Q: What does PET-OMat-S (machine-learned potential) give for CaB$_2$S$_4$ (space group Cccm)?
A: The arithmetic mean of the Voigt and Reuss shear moduli is 28.94 GPa, the VRH-averaged elastic modulus E is 71.64 GPa, the Hill-averaged Poisson ratio is 0.238, the longitudinal wave velocity of the polycrystalline aggregate is 5.848 km/s, the v$_t$ (polycrystal) is 3.431 km/s and the elastic-constant Debye temperature T$_D$ is 429.5 K.

Q: What does PET-MAD-S 1.6 (machine-learned potential) give for GaAlBNAs$_2$ (space group Cm)?
A: The arithmetic mean of the Voigt and Reuss shear moduli is 60.09 GPa, the VRH-averaged elastic modulus E is 148.3 GPa, the maximum zone-centre vibrational frequency of the computational cell is 887.5 cm^-1, the Hill-averaged Poisson ratio is 0.234, the longitudinal wave velocity of the polycrystalline aggregate is 6.033 km/s and the v$_t$ (polycrystal) is 3.555 km/s.

Task: estimate the PET-MAD-S 1.6 (machine-learned potential) result for Ca$_2$SnS$_3$ (space group P-3m1).
Answer: arithmetic mean of the Voigt and Reuss shear moduli 36.75 GPa, VRH-averaged elastic modulus E 91.22 GPa, elastic modulus C$_{11}$ 101.4 GPa, elastic modulus C$_{12}$ 30.08 GPa, elastic modulus C$_{13}$ 41.19 GPa and elastic modulus C$_{33}$ 101.0 GPa

Q: What does PET-OMAD-S (machine-learned potential) give for Ag$_3$In$_2$GaO$_6$ (space group C2/m)?
A: The arithmetic mean of the Voigt and Reuss shear moduli is 35.97 GPa, the VRH-averaged elastic modulus E is 98.68 GPa, the maximum zone-centre vibrational frequency of the computational cell is 611.4 cm^-1, the mixing enthalpy with respect to R-3m AgInO$_2$ and R-3m AgGaO$_2$ is 11.34 meV/atom, the Hill-averaged Poisson ratio is 0.372 and the longitudinal wave velocity of the polycrystalline aggregate is 4.924 km/s.

Q: What does SevenNet-l3i5 (machine-learned potential) give for Rh$_4$Ga$_3$Ge (space group P4/mmm)?
A: The arithmetic mean of the Voigt and Reuss shear moduli is 25.18 GPa, the VRH-averaged elastic modulus E is 72.08 GPa, the elastic modulus C$_{11}$ is 211.8 GPa, the elastic modulus C$_{12}$ is 167.6 GPa, the elastic modulus C$_{13}$ is 155.9 GPa and the elastic modulus C$_{33}$ is 196.5 GPa.

Q: What does SevenNet-l3i5 (machine-learned potential) give for YSc2AlN4 (space group Pm)?
A: The arithmetic mean of the Voigt and Reuss shear moduli is 51.03 GPa, the VRH-averaged elastic modulus E is 135.8 GPa, the Hill-averaged Poisson ratio is 0.331, the longitudinal wave velocity of the polycrystalline aggregate is 7.150 km/s, the v$_t$ (polycrystal) is 3.595 km/s and the elastic-constant Debye temperature T$_D$ is 500.9 K.

Task: estimate the PET-OMat-S (machine-learned potential) result for In$_6$GaP$_3$As$_4$ (space group R3m).
Answer: arithmetic mean of the Voigt and Reuss shear moduli 28.76 GPa, VRH-averaged elastic modulus E 73.14 GPa, elastic modulus C$_{11}$ 96.46 GPa, elastic modulus C$_{12}$ 33.75 GPa, elastic modulus C$_{13}$ 28.32 GPa and elastic modulus C$_{33}$ 106.8 GPa

Task: estimate the PET-OMat-S (machine-learned potential) result for Hg3HfTi2N6 (space group C2/m).
Answer: arithmetic mean of the Voigt and Reuss shear moduli 45.72 GPa, VRH-averaged elastic modulus E 124.7 GPa, Hill-averaged Poisson ratio 0.363, longitudinal wave velocity of the polycrystalline aggregate 4.741 km/s, v$_t$ (polycrystal) 2.196 km/s and elastic-constant Debye temperature T$_D$ 305.4 K